DFT results

MgZr2N (R-3m), dilute La solute / r2SCAN / E_sol(La) 0.67 eV / La solution enthalpy at saturation 1.57 eV / volume change per La solute atom 4.1 Å^3
Zr₈N₅ (P4̄m2, no. 115), La as a dilute alloying solute / r2SCAN / E_sol(La) 1.45 eV / La solution enthalpy at saturation 1.45 eV / volume change per La solute atom 10.3 Å^3